1. substitutional Mg at a site 2.3 Å below the Pd(111) surface: BEEF-vdW on rescaled rev-vdW-DF2 geometries (remark: the same calculation in rev-vdW-DF2 missed its lab check on pure metals) substitution energy E_sub (Mg on the Pd site, elemental solid reference states) -2.34 eV, impurity segregation energy, E(this site) − E(same site type 4.5 Å deep) -0.16 eV